DFT results

formula	system	functional	remark	result
densified amorphous SiO2	one CO molecule	transition-state theory on r2SCAN on r2SCAN+rVV10 geometries	not checked against measurements; the glass is a bond-switching model; uncertain by an order of magnitude or more; a real film may be far more permeable	log10 of the permeability coefficient in mol/(m·s·Pa) at infinite dilution and 25 °C, median over 5 simulation cells -53.4; log10 of the permeability coefficient in mol/(m·s·Pa) at infinite dilution and 200 °C, median over 5 simulation cells -39.6; log10 of the permeability coefficient in mol/(m·s·Pa) at infinite dilution and 400 °C, median over 5 simulation cells -32.5; log10 of the permeability coefficient in mol/(m·s·Pa) at infinite dilution and 900 °C, median over 5 simulation cells -25.2
porous organosilicate glass (SiCOH) with a CH3:Si ratio of 2:3 (Si₂₇C₁₈O₄₅H₅₄ model)	one CO molecule	transition-state theory on rev-vdW-DF2 on r2SCAN+rVV10 geometries	not checked against measurements; the glass is a bond-switching model; uncertain by an order of magnitude or more; a real film may be far more permeable; in some cells what the saddle joins is unconfirmed, or a lower path may be missing, or the top is approximate, as no saddle converged, or the gas only turns or shifts at the saddle	log10 of the permeability coefficient in mol/(m·s·Pa) at infinite dilution and 25 °C, median over 5 simulation cells -11.6; log10 of the permeability coefficient in mol/(m·s·Pa) at infinite dilution and 200 °C, median over 5 simulation cells -12.0; log10 of the permeability coefficient in mol/(m·s·Pa) at infinite dilution and 400 °C, median over 5 simulation cells -12.1